DFT results

Within DFT (r2SCAN), AlCoMn2 [F-43m, no. 216] (-1% [001] uniaxial strain) (remark: without LO-TO splitting) is found to have a highest-frequency Γ mode without LO–TO splitting of 338 cm⁻¹.
Cd2RaSb2 [P-3m1, no. 164] (under an applied pressure of 6 GPa) was studied in hybrid DFT (HSE06) (remark: without LO-TO splitting), where its highest-frequency Γ mode without LO–TO splitting equals 162 cm⁻¹.